Pd$_6$SbTe$_2$ in I4mm, -1% (001) biaxial strain; r2SCAN meta-GGA; DOS within ~0.2 eV of E$_F$: 0.532 states/eV per atom; strain energy per atom: 1.534 meV/atom; mean in-plane stress (negative in compression): -1.004 GPa
TiGe$_3$ in Cmcm; PET-MAD-S 1.6 (machine-learned potential); shear modulus (VRH average): 52.99 GPa; Young's modulus E in the Hill approximation: 133.9 GPa; isotropic Poisson ratio (VRH): 0.264; longitudinal wave velocity of the polycrystalline aggregate: 5.002 km s⁻¹; transverse elastic wave velocity in the polycrystal: 2.833 km s⁻¹; Θ$_D$ (elastic): 366.9 K